First-principles data

Compound	Symmetry	Functional	Bulk modulus K [GPa]
tetragonal FeMoO₄F	No. 129	r²SCAN+U	100